Calculated properties

* C8H18Cl3FeN2O6 (space group C2, #5): r²SCAN+U+rVV10 field gradient Vzz (N) -2.40 ×10²¹ V/m², field gradient's asymmetry (N) 0.07, quadrupole coupling size (N) 1.19 MHz, highest NQR line (N) 0.911 MHz, field gradient Vzz (Fe) 1.96 ×10²¹ V/m², field gradient's asymmetry (Fe) 0.94
* Pd2Au2Zn5 (space group P-1, #2): r²SCAN interband ε2 (0.5 eV) 92, interband ε2 (0.75 eV) 43, interband ε2 (1 eV) 30, interband ε2 (1.25 eV) 23, interband ε2 (1.5 eV) 20, interband ε2 (2 eV) 11
* TlMnAuS2 (space group Cmme, #67): r²SCAN distance to the next valence band of its spin 0.00 eV
* TaMn2Pt9 (space group P4/mmm, #123): r²SCAN site moments (Mn) 4.15 μB
* C30H8F10N4 (space group P-1, #2): r²SCAN+rVV10 nearest neighbours (C–H) 1.07 Å, nearest neighbours (C–N) 1.32 Å, nearest neighbours (C–F) 1.33 Å, nearest neighbours (C–C) 1.35 Å
* W8Cr (space group I4/mmm, #139): r²SCAN field gradient Vzz (Cr) 0.77 ×10²¹ V/m², field gradient's asymmetry (Cr) 0.00, quadrupole coupling size (Cr) 2.78 MHz, highest NQR line (Cr) 1.39 MHz
* Ba4CuZn2Si20 (space group Ama2, #40): r²SCAN volume 20.8 Å³/atom
* Ti4MnCo3 (space group P4/mmm, #123): r²SCAN site moments (Mn) 0.11 μB
* Pd3ZnSb8 (space group R-3, #148): r²SCAN colour CIELAB (L*) 83, colour CIELAB (a*) -1, colour CIELAB (b*) -2, colour CIELAB (C*) 2
* MgMnCr4Se8 (space group F-43m, #216): r²SCAN field gradient Vzz (Mg) 0.00 ×10²¹ V/m², field gradient Vzz (Mn) 0.00 ×10²¹ V/m², field gradient Vzz (Cr) -0.95 ×10²¹ V/m², field gradient's asymmetry (Cr) 0.00, quadrupole coupling size (Cr) 3.43 MHz, highest NQR line (Cr) 1.72 MHz
* Ba5Ga2Sn5 (space group C2/m, #12): r²SCAN energy of formation -0.66 eV/atom
* Zr4Co2Al5 (space group P2/m, #10): r²SCAN field gradient Vzz (Co) 7.64 ×10²¹ V/m², field gradient's asymmetry (Co) 0.26, quadrupole coupling size (Co) 77.6 MHz, highest NQR line (Co) 16.5 MHz